transition-state theory on r2SCAN+rVV10 (no better than guessing on published processes) gives the initial uptake of MoO2Cl2 after the inhibitor pyridine (100 Pa; a full layer wherever it stays) on bare Mo(110) versus amorphous Ta2O5 with 4.7 OH per nm² (precursor at 10 Pa) (remark: this method missed its lab check on sticking probabilities; first steps on ideal surfaces, not a film's selectivity; one patch of a glass that a learned potential made; the slab has a lower form; this approach missed its lab check on selectivity; uptake on Mo(110) is rough; uptake on Ta2O5 may be too high) a log10 of the ratio of the uptake rate on Mo(110) to that on Ta<sub>2</sub>O<sub>5</sub> at 250 °C of 0.0, a log10 of the ratio of the uptake rate on Mo(110) to that on Ta<sub>2</sub>O<sub>5</sub> at 400 °C of -0.1 and a log10 of the ratio of the uptake rate on Mo(110) to that on Ta<sub>2</sub>O<sub>5</sub> at 550 °C of -0.3.